Computed values

crystal; system; theory; remark; shortest bond length F-Cu (to the surface) [Å]; longest bond length F-Cu (to the surface) [Å]; height above the adsorbate-free surface's top heavy atom [Å]
bare Cu(111); F atom (bonded to 3 Cu of the surface) of reacted FNO (split into F (on Cu) and NO (on Cu)), coverage 1.14 per nm²; r2SCAN+rVV10; other products may be lower; 2.05; 2.06; 1.4